Computed values

We ran optB88-vdW//rev-vdW-DF2 on Mo–ligand bond cleavage in Mo(CH3C(CH2)(CH3)N)((CH3)3CN)* yielding Mo((CH3)3CN)* + CH3C(CH2)(CH3)N* on Mo(111) (remark: the same calculation in rev-vdW-DF2 missed its lab check) and found that its Ea from the adsorbed reactant is 1.26 eV.
We ran ωB97X-D3(BJ) on gaseous GeBrI2 (name: bromodiiodogermyl radical) and found that its Hirshfeld atomic charge of Ge is 0.23 e, its Hirshfeld atomic charge of Br is -0.12 e, its Hirshfeld charge on each I atom is -0.06 e, its integrated spin density on the Ge atom (Hirshfeld partitioning) is 0.50, its integrated spin density on the Br atom (Hirshfeld partitioning) is 0.13 and its integrated spin density on each I atom (Hirshfeld partitioning) is 0.18.
When the oxygen–carbon complex (O_i–C_i) in 4H-carborundum [#186] (4H polytype, 0 charge state, C1 symmetry) is calculated with PBEsol at r2SCAN's lattice, the average C–C bond length over 2 bonds to the defect C is 1.516 Å and the length of the defect's O-C bond is 1.464 Å.
We ran hybrid DFT (HSE06) on amorphous gallium zinc oxide (1:5 Ga:Zn) with one O replaced by F (O site whose first shell was Zn at 1.93, 1.95, 1.95 and 2.02 Å, electron chemical potential at the CBM, atomic chemical potentials set by ½F2 and ½O2) (remark: a learned potential made the glass; not checked against measurements; one site in one model; the ion has left its site, so it's more like an interstitial near a neutral vacancy) and found that its formation energy at charge -1 is 0.21 eV.
When the etch step (*O)3SiBr + HF(g) → (*O)2SiBrF + *OH (HF breaking the Si-O back bond) on α-cristobalite SiO2(101) at a single-silanol coverage of 4.9 groups/nm² (lateral cell size: 1.63 nm²) is calculated with HSE06-D3(BJ)//r2SCAN+rVV10, the calculated pre-reaction bandgap of the thin slab with surface states is 7.19 eV, the highest occupied level of the slab relative to the vacuum level before reaction is -8.63 eV, the slab conduction band minimum (CBM) including surface states, relative to vacuum, before reaction is -1.44 eV and the calculated electronic gap of the thin slab model with surface-bound products, counting surface states is 7.27 eV.
When an O atom (bonded to 4 In; 3.98 Å from the defect) at interstitial H (charge +1; as a hydroxyl; nearest metals Zn at 2.3 Å, Zn at 2.5 Å, In at 2.6 Å, Zn at 2.9 Å and In at 2.9 Å) in In-Zn-O in the amorphous phase (In:Zn at. ratio 1:1) is calculated with HSE06 on r2SCAN geometries (remark: such values missed their lab check; a learned potential made the glass; the sign means little, as η is near 1), the ¹⁷O quadrupole coupling constant (C_Q) is -2.66 MHz.
When a two-atom system of uncharged Se and Rb in free space (energies in the center-of-mass system, classical scattering by the repulsive branch of the lowest state identified) is calculated with scalar-relativistic ωB97M-V (remark: not checked against measurements), the diffusion cross-section Q⁽¹⁾ at E = 100 eV is 4.69 Å², the diffusion cross-section Q⁽¹⁾ at E = 300 eV is 2.81 Å², the diffusion cross-section Q⁽¹⁾ at E = 1000 eV is 1.47 Å² and the diffusion cross-section Q⁽¹⁾ at E = 3000 eV is 0.774 Å².
When gaseous Hf(MeCp)(NMe2) (name: (dimethylamido)(methylcyclopentadienyl)hafnium) is calculated with r2SCAN-D4//ωB97X-D3(BJ) (remark: not checked against measurements; a ground state's spin is unsure), the first vertical ionization energy is 6.05 eV, the adiabatic ionisation potential (AIP) for forming the rearranged cation is 5.25 eV, the vertical EA is 0.31 eV and the EA_ad is 0.37 eV.
When the reaction SiF2N(CH3)2* → N(CH3)2* + SiF2* on Ru/Si-terminated CsCl-type RuSi(110) is calculated with RPBE//rev-vdW-DF2 (remark: not checked against measurements), the reaction energy relative to isolated adsorbed species, without coadsorbate interactions is 0.81 eV.
We ran ωB97M-V//ωB97X-D3(BJ) on gaseous HfCl3(O2CH) (name: trichloro(formato)hafnium) (remark: not checked against measurements) and found that its first vertical ionization energy is 11.54 eV, its AIE is 10.60 eV, its vertical EA is 0.56 eV, its EA_ad is 1.03 eV and its anion VDE is 2.51 eV.
When the 84 O atoms in Ga-Zn-O in the amorphous phase (Ga:Zn at. ratio 1:2) (defect-free, melt-quenched sample 2) is calculated with r2SCAN with semicore states (remark: such values missed their lab check; a learned potential made the glass), the avg. ¹⁷O QCC magnitude (C_Q, all sites) is 3.68 MHz, the mean absolute ¹⁷O C_Q of the 39 OM3 sites (M = metal) is 4.84 MHz and the mean absolute ¹⁷O C_Q of the 44 OM4 sites (M = metal) is 2.63 MHz.
When interstitial fluorine (F_i) diffusion in copper [#225] is calculated with RPBE + harmonic transition-state theory on rescaled r2SCAN geometries and vibrations (remark: not checked against measurements; most of the impurity would be trapped at vacancies, so a measured diffusivity would be lower), the log10 diffusivity (m²/s, T = 100 °C) is -8.8, the log10 diffusivity (m²/s, T = 400 °C) is -7.9, the log10 diffusivity (m²/s, T = 800 °C) is -7.5, the Arrhenius activation energy Ea of diffusion at 400 °C is 0.15 eV and the log₁₀[D₀/(m² s⁻¹)] at 400 °C is -6.8.
When a barium-for-hafnium substitution (Ba_Hf) in monoclinic hafnium(IV) oxide (M_tot = 1 μ_B at q = -1, M_tot = 0 μ_B at q = -2) is calculated with hybrid DFT (HSE06) (remark: one charge is never the lowest (negative U)), the trap level Et − Ev (-2/-1) is 1.54 eV and the trap depth Ec − Et (-2/-1) is 4.18 eV.
We ran PBEsol on r2SCAN geometries on I substituting for Se at an intrinsic stacking fault (ISF) on (111) in zinc monoselenide [#216] (net charge +1 e) (remark: not checked against measurements) and found that its dopant segregation energy at the site closest to the fault plane, taken from the side of the polar fault with the lower dopant energy, negative values meaning segregation is favored is -0.013 eV and its dopant segregation energy at the most favorable site near the fault, taken from the side of the polar fault with the lower dopant energy, negative values meaning segregation is favored is -0.014 eV.
We ran DFT (r2SCAN) on Li_i at the (11-20) prismatic stacking fault (PSF) in zinc monoxide [#186] (R = 1/2[1-101], q = +1) (remark: not checked against measurements) and found that its segregation energy at the lowest-energy site in the fault (negative = bound) is -0.521 eV.
We ran LAK on r2SCAN geometries on an In atom (neighbours O at 2.05, 2.06, 2.19, 2.24 and 2.30 Å; nearest metal Zn at 3.06 Å; 4.37 Å from the defect) at an O vacancy (charge +1; the missing O was bonded to 1 Ga and 2 Zn; nearest metals Ga at 1.8 Å, Zn at 2.0 Å, Zn at 2.3 Å, Zn at 3.1 Å and Zn at 3.1 Å) in amorphous In-Ga-Zn oxide (In:Ga:Zn = 1:1:4) (remark: a learned potential made the glass; this form is never the stable one in HSE06) and found that its spin-up minus spin-down s-electron count in the atomic PAW sphere is 0.002 electrons, its p component of the local spin magnetization in the PAW sphere is 0.002 electrons and its net spin of d character in the atom's projector augmented-wave sphere is 0.000 electrons.
We ran DFT (PBEsol) on wurtzite-type Al0.75Sc0.25N with boron substituted on 8.33% of the cation sites (cell and ions relaxed to zero stress, single Al32Sc12B4N48 SQS cell) (remark: the same calculation in r2SCAN+rVV10 missed its lab check) and found that its electromechanical coupling coefficient k_t² is 18.2 %.
When vacancy-assisted molybdenum migration in dititanium nitride [#136] (substitutional on the Ti site, paired with V_Ti) is calculated with optB86b-vdW on r2SCAN geometries (remark: not checked against measurements; activation energies built on it missed their lab check), the migration barrier in all three dimensions is 3.11 eV and the E_saddle,max (solute hops) − E_min (solute–vacancy pair) is 3.11 eV.
We ran rev-vdW-DF2 on acac* + NH3* → Hacac* + NH2* on Ir(211) (Hacac: acetylacetone (enol), acac: acetylacetonate) (remark: the barrier may be too low, as DFT didn't follow the whole path) and found that its breaking N-H bond distance at the TS is 1.43 Å, its forming O-H bond distance at the TS is 1.11 Å, its TS imaginary mode frequency with a frozen slab (absolute value) is 319 cm⁻¹, its q_ads(TS), net Bader charge is -0.30 e and its zero-point energy correction to the forward activation energy is -0.11 eV.
We ran B2GP-PLYP-D3(BJ)//ωB97X-D3(BJ) on the gas-phase ion-pair formation e⁻ + MoCl3(PMe3)2 → MoCl2(PMe3)2⁺ + Cl⁻ + e⁻ (remark: not checked against measurements; a ground state's spin is unsure) and found that its thermochemical threshold Eth(0 K) is 6.03 eV.
When the reaction Al(EtCp)Cl* → AlCl* + (EtCp)* on Al/Co-terminated CoAl(110) is calculated with rev-vdW-DF2, the breaking Al-C bond distance at the TS is 2.75 Å, the TS imaginary mode frequency with a frozen slab (absolute value) is 91 cm⁻¹, the q_ads(TS), net Bader charge is -0.02 e and the zero-point energy correction to the forward activation energy is -0.02 eV.
We ran PBEsol ΔSCF on r2SCAN+rVV10 geometries on a surface Co atom (bonded to H and 9 Co, and to S of the adsorbate; 0.2 Å above the adsorbate-free surface's top heavy atom; one of 2 alike) beside reacted H2S (split into S (on Co) and 2 × H (on Co)) on clean (0001) surface of cobalt (coverage 1.19 × 10¹⁴ cm⁻²) (remark: its calibration, in a metal, may not carry over; other products may be lower; about the mean of a spin-split line) and found that its EB(Co 2p3/2) (EF = 0, calibrated to one experimental line) is 778.24 eV.
When 4L MoS2 (AbA-CaC-BcB-CbC) (registry given bottom first, anions in caps) is calculated with DFT-LDA (remark: not checked against measurements), the valence-band maximum (VBM) vs. vacuum above the slab is -5.373 eV and the CB edge position vs. top vacuum level is -4.555 eV.
When C-adatom-covered C49-TiSi2(021) (Si-terminated, axes a < c < b) (periodic surface cell of 1.36 square nanometres) is calculated with RPBE//rev-vdW-DF2 (remark: not checked against measurements; lies above a mixture of thinner and denser layers in rev-vdW-DF2), the average formation energy per adsorbate with respect to CH4 and H2 gases, 4.4 adsorbates/nm² is 1.88 eV.
When layered hexagonal (held flat) GaN with Mg on 4.17% of the cation sites and Hf on 4.17% of the cation sites (stress-free, one quasi-random Ga44Mg2Hf2N48 cell) is calculated with HSE06 on r2SCAN+rVV10 geometries (remark: this method missed its lab check), the calculated Eg (counting any defect levels) is 2.68 eV.
When a C atom (in C8H8O2Ru; bonded to H, 2 C and Ru; C-C 1.43 to 1.52 Å, C-Ru 2.25 Å; one of 2 alike) of the adsorbed product of the step Ru(chd)(CO)3 → Ru(chd)(CO)2* + CO (chd = 1,3-cyclohexadiene) on hydroxylated α-Al2O3(0001) surface with 15.3 bridging OH groups per nm² (coverage 0.73 × 10¹⁴ cm⁻²) is calculated with PBEsol ΔSCF on r2SCAN+rVV10 geometries (remark: its lab check passed, but had no case like this; the product may have lower forms), the C 1s core-electron binding energy (CEBE) from the adsorbate-free substrate's vacuum level on a scale anchored to one measured line is 288.67 eV.
When a tungsten-for-platinum substitution (W_Pt) in platinum monosilicide [#62] is calculated with r2SCAN + defect scattering theory (remark: not checked against measurements; the crystal distorts easily, so it may depend on the cell), the orientationally averaged specific residual resistivity (dilute limit) is 36.4 μΩ cm per at.%.
When a phosphorus-for-sulfur substitution (P_S) in zincblende zinc monosulfide [#216] (ground-state structure at each charge state q) is calculated with hybrid DFT (HSE06) (remark: not checked against measurements), the relaxation volume in charge state -1 with the Fermi level at the valence band maximum is 2.3 Å3, the ΔV_rel (q = -1, EF = EC) is -7.9 Å3, the change in formation energy per unit tensile biaxial strain in the (001) plane for charge state -1 with the Fermi level at the valence band maximum is -9 meV/% and the dE^f/dε under [110] uniaxial tension, charge state -1, EF = EV is -4 meV/%.
When the reaction Hf(CH3COO)2* + 2 F* → Hf vacancy + HfF2(CH3COO)2(g) at a top Hf atom (originally bonded to 6 F) on HfF4(100) (in-plane supercell area: 1.52 nm2) is calculated with r2SCAN+rVV10 (remark: not checked against measurements), the desorption energy of the volatile etch product is 5.06 eV.
We ran DFT (r2SCAN) on an In atom (bonded to 5 O; 3.70 Å from the defect) at an O vacancy holding two H (charge 0; as two H on metals; the missing O was bonded to 1 In, 1 Ga and 2 Zn; nearest metals In at 1.9 Å, Ga at 2.0 Å, Zn at 2.1 Å, Zn at 2.2 Å and Zn at 3.6 Å) in amorphous In-Ga-Zn-O (In:Ga:Zn = 2:1:1) (remark: such values missed their lab check, which had only other elements; a learned potential made the glass) and found that its nuclear quadrupole interaction constant C_Q(¹¹⁵In) is -252 MHz and its ηQ is 0.71.
When an isolated Ru adatom on Ru(0001) with 0.25 ML of Si substituted into the surface layer is calculated with transition-state theory on PBEsol (remark: not checked against measurements; the added element's arrangement is assumed; the prefactor is assumed, and may be tenfold off), the atomic exchange rate per path, adatom with surface atom, at 25 °C is 2.9e-06 s⁻¹, the atomic exchange rate per path, adatom with surface atom, at 100 °C is 0.013 s⁻¹, the atomic exchange rate per path, adatom with surface atom, at 250 °C is 180 s⁻¹ and the atomic exchange rate per path, adatom with surface atom, at 400 °C is 36000 s⁻¹.
When a vacancy on the oxygen sublattice (V_O) in baddeleyite (zirconium(IV) oxide) (charge -1, spin 1/2, on the O site with 4 Zr at a mean 2.21 Å, about C1 symmetry, nucleus: Zr with 6 O at 2.11 to 2.22 Å, 3.31 Å from the atom with the most spin) is calculated with r2SCAN on HSE06 geometries, the integrated spin magnetization in the atom's Voronoi volume is 0.184 electrons.